Computed values

crystal, space group, system, theory, remark, result
H out-diffusion at the Si/Ti-terminated Ti5Si3(0001) surface, -, "H_sub → H_ads at 2.1 atoms nm⁻², minimum-energy sites, subsurface site taken within the first 2.15 Å", RPBE on rescaled rev-vdW-DF2 geometries, not checked against measurements, overall activation barrier Ea (not ZPE-corrected) 0.00 eV
first intermediate in the aqueous cleavage of the Zr-O bond of Zr(OSiH3)2(OH)-OSiH3 (a cluster model of a silicate of Zr) by HF with H3O⁺, -, "3 further explicit waters, etchant at 1 mol/L, its parts already together, a path on which the metal first binds the new group; at this point: with the bond whole and a new group other than water on the metal", ωB97M-V/SMD//B3LYP-D4, -, WBI(Zr–O_leaving) 0.82; IAO atomic charge at the Zr centre 1.75 e; IAO charge on the leaving O -0.93 e; Zr-F WBO (newly formed bond) 0.24
CH2OH on Mo(110) with 1.7 preadsorbed C6H6 per nm², -, supercell area of 1.75 nm², rev-vdW-DF2, -, "shortest C-Mo distance (adsorbate C, surface Mo) 2.25 Å; shortest O-Mo distance (adsorbate O, surface Mo) 2.28 Å; maximum C–H bond distance in the adsorbate 1.13 Å; C–O bond length in the adsorbate 1.51 Å; O–H bond length in the adsorbate 0.98 Å"
monoclinic HfO2, -, "C incorporated on the O sublattice next to La incorporated on the Hf sublattice, charge state +3, 3-fold coordinated O site, C1 symmetry", RPBE at r2SCAN's lattice, -, mean separation of the defect's carbon atom from 2 neighbouring oxygen atoms 1.321 Å
"Br/Si(111), coverage 10.4 Br nm⁻², adsorbed on the clean 2×2 adatom/rest-atom reconstruction", -, "removal of one surface atom as SiBr3(g), 1.53 nm² supercell", r2SCAN+rVV10, "not checked against measurements; a rebuilt layer, which a real surface needn't reach; an upper bound", "ΔE_removal at the most favorable site found, with any ligands drawn from the surface 1.97 eV"
β-Ga2O3, C2/m, "Ca on Ga's site next to interstitial H, charge +1, spin 1/2, on the Ga site with 6 O at a mean 2.00 Å, about C1 symmetry, nucleus: O with 3 Ga at 1.86 to 1.95 Å, 2.77 Å from the atom with the most spin", HSE06, -, isotropic ¹⁷O HFCC -7.19 MHz; ¹⁷O dipolar hyperfine coupling T (A∥ = a_iso + 2T) -6.99 MHz; ¹⁷O quadrupolar coupling constant CQ 6.70 MHz; EFG asymmetry (Vxx − Vyy)/Vzz 0.14; N↑ − N↓ in the atom's Voronoi cell 0.037 electrons; net s-electron spin within the atom's projector augmented-wave sphere 0.001 electrons
"α-quartz SiO2 (0001), 9.7 F/nm²", -, "etch step (*O)2SiF2 + Cl(g) → (*O)SiClF2 + *O• (Cl• breaking the Si-O back bond, from the Si side), 1.44 nm² supercell", transition-state theory on r2SCAN+rVV10, this method missed its lab check on barriers; semilocal DFT tends to lower or remove radicals' barriers; without the halogen atom's spin-orbit coupling, "log10 of the pseudo-first-order rate constant in s⁻¹ per free site, from the gas at 1 Torr and 25 °C -15.6; log10 of the pseudo-first-order rate constant in s⁻¹ per free site, from the gas at 1 Torr and 250 °C -6.9; log10 of the pseudo-first-order rate constant in s⁻¹ per free site, from the gas at 1 Torr and 600 °C -2.3"
H interstitial in amorphous In-Sn-O (In:Sn = 5:1), -, "155-atom model no. 1, EF = E_CBM, chemical potential from ½H2", HISS, a learned potential made the glass; not checked against measurements, "formation energy at the most stable site in charge state +1 -1.53 eV; E_form at the most stable site (q = -1, hydride only for q = -1) 0.70 eV"
B1 CaO with 2 substitutional Zn on the Ca sublattice per 16-formula-unit supercell, -, "one quasi-random cell, stress-free, space group Fmm2, pseudocubic axes a ≤ b ≤ c", PBEsol, not checked against measurements, "cell length a 4.702 Å; cell length b 4.710 Å; cell parameter along the c axis 4.710 Å; Vf.u. 26.08 Å^3; largest deviation of α, β or γ from 90° 0.1 °"
Si0.5Ge0.5(100)-2×1:H (one per dimer atom) after H→F exchange at 0.8 per nm², -, "recoil ejection of SiF from the surface, single trajectory, E_recoil = 8.598 eV, SiF kicked collectively along the outward normal, 2 Si–Si + 1 Si–Ge bonds to the surface, Si depth 1.57 Å below the top atom, cell area 1.22 nm², 0 K", r2SCAN molecular dynamics, -, maximum magnitude of the restoring force acting on the outgoing SiF 4.52 eV/Å; vertical displacement of SiF at maximum force 0.98 Å; polar ejection angle θ of SiF at the moment of escape 29 °; lateral center-of-mass kinetic energy of SiF upon detachment from the surface 0.28 eV; rovibrational kinetic energy of SiF as it clears the surface 0.11 eV; total kinetic energy of the slab atoms at the moment the SiF comes clear 0.59 eV
gaseous Si(OMe)3(dmp), -, name: (3-dimethylaminopropyl)trimethoxysilane, binary-encounter-Bethe (BEB) theory on Hartree-Fock orbitals with an ωB97M-V threshold, not checked against measurements, 10 eV total electron ionisation (EI) cross-section 0.351 Å²; 12 eV total electron ionisation (EI) cross-section 0.764 Å²; 15 eV total electron ionisation (EI) cross-section 2.92 Å²; 20 eV total electron ionisation (EI) cross-section 8.89 Å²; 30 eV total electron ionisation (EI) cross-section 18.9 Å²; 50 eV total electron ionisation (EI) cross-section 28.0 Å²
the aqueous oxidation of the Ge-Ge bond of GeH(GeH3)(OH)-GeH3 (a cluster model of germanium) by peracetic acid with HF, -, "3 further explicit waters, etchant at 1 mol/L, its parts already together, multistep oxidation", LC-ωPBE-D3(BJ)/SMD//B3LYP-D4, this method missed its lab check; the vibrations don't confirm a saddle, ΔG at 25 °C from the separated reactants to the first transition state (Ge–O bond formation with hydrogen transfer) 38.5 kJ/mol
O2* dissociation to 2 O* on CO/Ir(111) at a coverage of 7.8 CO/nm², -, supercell area of 1.03 nm², rev-vdW-DF2, this method missed its lab check on clean surfaces' barriers, "intrinsic activation energy of the surface step, from the adsorbed reactant 0.15 eV; Ea,rev (from separately adsorbed products) 2.31 eV; change in apparent activation energy relative to the clean surface, both measured from the gas phase 0.30 eV"
hydrogen-terminated germanium (111) with one hydrogen atom on every surface atom, -, "band of the antisymmetric Hf-N stretch of N bonded to two C and Hf (mixed with the rock of CH3 bonded to N; symmetric N-C stretch of CH3 bonded to N; 2 modes per cell) at the reacting site after the step Ge-H* + Hf(NMe2)4 → Ge-Hf(NMe2)3* + HNMe2, 1.2 nm² surface cell", rev-vdW-DF2, the product may have lower forms, mean length of the bonds involved in the stretch 2.018 Å
Hf(NEtMe)4 adsorbed on bare bixbyite In2O3(111), -, "coverage 0.56 × 10¹⁴ cm⁻², molecular state", r2SCAN+rVV10, -, shortest adsorbate–surface N–In distance 2.31 Å; shortest adsorbate–surface Hf–O distance 2.19 Å; largest Δr(Hf–N) upon adsorption 0.173 Å; largest Δr(C–N) upon adsorption 0.040 Å; largest Δr(C–H) upon adsorption -0.014 Å
SiHCl2 adsorbed on the mixed cobalt/silicon-terminated (100) face of CoSi already covered with 4.3 PF3 species per square nanometer, -, supercell area of 1.17 nm², optB88-vdW//rev-vdW-DF2, the same calculation in rev-vdW-DF2 missed its lab check on clean surfaces, "formation energy taking HCl(g), SiH4(g) and H2(g) as reference states -2.48 eV; change in adsorbate binding energy from the clean surface (positive = weakened, negative = strengthened) 0.51 eV"
α-Al2O3, No. 167, "Pt_i diffusion, path: the lowest for long-range travel, charge +2", HSE06, a change of spin could lower the barrier; a rival form or path lies close; not checked against measurements, ΔVm (> 0 if the migration barrier rises under compression) 6.5 Å^3
bilayer of boron phosphide on WSSe (S-W-Se from the bottom) sliding from AbA Bc to AbA Ca stacking, -, "sites labeled bottom to top, uppercase for anions and lowercase for cations, strained to the same lattice parameter", optB86b-vdW, not checked against measurements, in-plane lattice constant 3.221 Å
Fe adatom on single-layer 1T-HfS2, -, not reacted with the substrate, rev-vdW-DF2, the same calculation in r2SCAN+rVV10 missed its lab check, adsorption energy relative to the isolated gas-phase atom (positive = exothermic) 3.88 eV
amorphous In-Ga-Zn-O (In:Ga:Zn = 1:1:2), -, "Zn atom (bonded to 4 O; 3.07 Å from the defect) at interstitial H (charge +1; as a hydroxyl; nearest metals Zn at 2.5 Å, Zn at 2.5 Å, In at 2.7 Å, In at 2.7 Å and In at 2.7 Å)", r²SCAN, such values missed their lab check; a learned potential made the glass; includes a lasting rearrangement of the glass, ⁶⁷Zn quadrupole coupling constant (C_Q) 44.2 MHz; electric-field-gradient (EFG) asymmetry η 0.38
subsurface interstitial O under the Si-terminated C49-TiSi2(021) surface, -, "axes a < c < b, the most weakly bound atom of an adsorbed layer of 9.8 O atoms/nm² (8 per cell), with the others left on the surface, most stable site 2.37 to 4.73 Å deep", RPBE on rescaled rev-vdW-DF2 geometries, "the same calculation in rev-vdW-DF2 missed its lab check on pure metals; the real surface would probably be partly covered by its own adatoms; the layer reconstructs the surface, and other reconstructions may be lower; a whole plane shifted sideways, so it may depend on the slab's size", energy with respect to surface-adsorbed O 2.36 eV
clean Rh(111), -, "band of the up-and-down vibration of H bonded to three Rh (one mode per cell) at the reacting site before the step Cl* + H* → HCl (earlier: HCl dissociates at a bond to H), 1.0 nm² surface cell", PBEsol, not checked against measurements, IR intensity per cell with the field normal to the surface 0.1 km/mol
GaN, -, "Hg incorporated on the Ga sublattice, charge 0, spin 1/2, about Cs symmetry, nucleus: Ga with 4 N at 1.92 to 1.96 Å, 5.18 Å from the atom with the most spin, mean of 2 alike", HSE06, the isotropic part lacks core polarization, principal value of A(⁶⁹Ga) closest to zero -6.76 MHz; intermediate-magnitude principal value of the ⁶⁹Ga hyperfine tensor -11.5 MHz; ⁶⁹Ga A-tensor eigenvalue of largest magnitude -13.0 MHz
H loss from CH2N* to give HCN* and H* on the Al-terminated (001) facet of θ-CuAl2 already covered by 8.2 N adatoms per nm², -, supercell area of 1.46 nm², rev-vdW-DF2, "this method missed its lab check on clean surfaces' barriers; the surface itself rearranges; the layer rearranges into a higher form than its reference, and a lower one may exist; the layer has a lower arrangement that the search missed; the search may have missed a lower arrangement of the layer; may include a further rebuilding of the surface", "intrinsic activation energy of the surface step, from the adsorbed reactant 1.05 eV"